r2SCAN+rVV10 run on Mg3Zn11O14 (space group P3) finished: bulk modulus = 148 GPa
r2SCAN+rVV10 run on CaPdSn2O6 (space group Cmmm) finished: bulk modulus = 179 GPa